Calculated properties

Crystal; Case; Method; Remark; Ir 4f7/2 XPS peak position on a Fermi-referenced binding-energy scale calibrated with one measured line [eV]; Ir 4f7/2 CLS relative to the substrate component [eV]
Ir(111) surface with a 1/4 ML (2×2) oxygen overlayer in fcc hollow sites; "surface Ir atom (bonded to 9 Ir, and to O of the adsorbate; 1.2 Å below the adsorbate-free surface's top heavy atom; Ir-Ir 2.66 to 2.75 Å, Ir-adsorbate O 2.05 Å) beside reacted acetic acid (split into C2H3O (on Ir and O) and OH (on Ir)), areal coverage of 0.98 per square nanometer"; PBEsol ΔSCF on r²SCAN+rVV10 geometries; other products may be lower; 60.64; -0.17